Formula; Case; Theory; Remark; Result
Ta(110) (clean surface); "Cl atom (bonded to 3 Ta of the surface; one of 5 alike) of reacted Si2Cl6 (split into ClSi (on Ta), 5 × Cl (on Ta) and Si (on Ta)), coverage 0.81 per nm²"; RPBE ΔSCF on r2SCAN+rVV10 geometries; "not checked against measurements; other products may be lower"; Cl 2p3/2 binding energy shift relative to Cl bonded to Si in gas-phase Si2Cl6 (work function of the adsorbate-free surface added) -2.13 eV
amorphous HfO2 with 6.7 F per nm²; "Cl atom (bonded to Hf; one of 3 alike) of intact adsorbed HfCl4, coverage 0.84 per nm²"; HSE06 ΔSCF on r2SCAN+rVV10 geometries; "not checked against measurements; one small patch, and a learned potential made the glass; the surface is metastable, as it has a lower form; a bond of the surface opens"; Cl 2p3/2 BE shift (reference: Cl attached to Hf in HfCl4 vapor) -2.04 eV
fluorinated rutile SnO2(110), with 4.7 terminal F and 4.7 bridging F per nm²; "Cl atom (in Cl2MoO2; bonded to Mo; one of 2 alike) of reacted MoO2Cl2 (turned into Cl2FMoO2 (with F from the slab, on F and Sn)), coverage 0.78 per nm²"; HSE06 ΔSCF on r2SCAN+rVV10 geometries; "not checked against measurements; other products may be lower"; Cl 2p3/2 BE shift (reference: Cl attached to Mo in MoO2Cl2 vapor) -1.87 eV
clean monoclinic ZrO2(-111) surface; "Cl atom (bonded to Si; Cl-Si 2.04 Å; one of 2 alike) of intact adsorbed Si2Cl6, coverage 0.75 per nm²"; PBEsol ΔSCF on r2SCAN+rVV10 geometries; "not checked against measurements; at best metastable, as a reacted form is lower"; Cl 2p3/2 BE shift (reference: Cl attached to Si in Si2Cl6 vapor) -1.65 eV
clean CoSi2(111) surface with Si–Co–Si trilayer termination; "Cl atom (in Cl2Sn; bonded to Sn, and to Si of the surface; one of 2 alike) of reacted SnCl4 (split into Cl2Sn (on Co and Si) and 2 × Cl (on Co and Si)), coverage 0.91 per nm²"; PBEsol ΔSCF on r2SCAN+rVV10 geometries; "not checked against measurements; other products may be lower"; Cl 2p3/2 binding energy shift relative to Cl bonded to Sn in gas-phase SnCl4 (work function of the adsorbate-free surface added) -2.36 eV
Pd(111) (clean surface); Cl atom (bonded to 3 Pd of the surface) of the adsorbed product of the step WCl5 → WCl4* + Cl*, coverage 0.95 per nm²; r2SCAN ΔSCF on r2SCAN+rVV10 geometries; "not checked against measurements; the product may have lower forms"; "Cl 2p3/2 binding energy shift relative to Cl bonded to H in gas-phase HCl (work function of the adsorbate-free surface added) -4.15 eV; Cl 2p3/2 BE shift, initial-state part (adsorbate-free surface WF added, reference: Cl bonded to H in gas-phase HCl) 0.60 eV; Cl 2p3/2 BE shift due to final-state effects, referenced to Cl bound to H in HCl vapor (WF of the adsorbate-free surface added to the BE) -4.75 eV"
Mo(110) (clean surface); "Cl atom (in Cl2Nb; bonded to Nb, and to Mo of the surface; one of 2 alike) of reacted NbCl5 (split into Cl2Nb (on Mo) and 3 × Cl (on Mo)), coverage 0.89 per nm²"; RPBE ΔSCF on r2SCAN+rVV10 geometries; "not checked against measurements; other products may be lower"; ΔE_B(Cl 2p3/2) + Φ(adsorbate-free surface), relative to the average over 5 Cl bonded to Nb in gaseous NbCl5 -2.26 eV
Ir(111) (clean surface); "Cl atom (in Cl4Ta; bonded to Ta, and to Ir of the surface; one of 3 alike) of the adsorbed product of the step TaCl5 → TaCl4* + Cl*, coverage 0.98 per nm²"; r2SCAN ΔSCF on r2SCAN+rVV10 geometries; "not checked against measurements; the product may have lower forms"; "ΔE_B(Cl 2p3/2) + Φ(adsorbate-free surface), relative to the average over 5 Cl bonded to Ta in gaseous TaCl5 -1.73 eV; initial-state part of the Cl 2p3/2 shift (relative to Cl bonded to Ta in gaseous TaCl5, a mean over 5 such atoms, after adding the adsorbate-free surface's work function) 0.74 eV; final-state (screening) part of the Cl 2p3/2 shift (relative to Cl bonded to Ta in gaseous TaCl5, a mean over 5 such atoms, after adding the adsorbate-free surface's work function) -2.47 eV"
surface-hydroxylated (0001) α-Al2O3 (areal density of bridging OH = 15.3 nm⁻²); "Cl atom (in Cl2OV; bonded to V; accepting an H bond from O; Cl-V 2.29 Å) of the adsorbed product of the step O-H* + VOCl3 → O-VOCl2* + HCl, coverage 0.73 per nm²"; r2SCAN ΔSCF on r2SCAN+rVV10 geometries; "not checked against measurements; the product may have lower forms"; "Cl 2p3/2 BE shift (reference: Cl attached to V in VOCl3 vapor) -4.09 eV; initial-state contribution to the Cl 2p3/2 core-level shift relative to Cl bonded to V in gas-phase VOCl3 -3.10 eV; electronic relaxation part of the chlorine 2p3/2 XPS shift, referenced to Cl attached to V in VOCl3 vapour -0.99 eV"
buckled-dimer Si0.5Ge0.5(100)p(2×2) surface without adsorbates; "Cl atom (bonded to Hf; one of 2 alike) of intact adsorbed HfCl4, coverage 0.82 per nm²"; PBEsol ΔSCF on r2SCAN+rVV10 geometries; "not checked against measurements; one random arrangement of the alloy; less sure, as electrons probably drifted into a level that the hole pulls down"; Cl 2p3/2 BE shift (reference: Cl attached to Hf in HfCl4 vapor) -2.41 eV
GaN(10-10), with one NH2 on each top Ga and one H on each top N; "Cl atom (bonded to Mo; Cl-Mo 2.56 Å) of intact adsorbed MoO2Cl2, coverage 1.01 per nm²"; HSE06 ΔSCF on r2SCAN+rVV10 geometries; not checked against measurements; Cl 2p3/2 BE shift (reference: Cl attached to Mo in MoO2Cl2 vapor) -4.48 eV
hydroxylated wurtzite ZnO(10-10), with 3.0 terminal OH, 3.0 bridging OH and 3.0 H2O per nm²; "Cl atom (in AlCl2; bonded to Al; one of 2 alike) of the adsorbed product of the step O-H* + AlCl3 → O-AlCl2* + HCl, coverage 0.75 per nm²"; PBEsol ΔSCF on r2SCAN+rVV10 geometries; "not checked against measurements; the product may have lower forms"; Cl 2p3/2 BE shift (reference: Cl attached to Al in AlCl3 vapor) -2.86 eV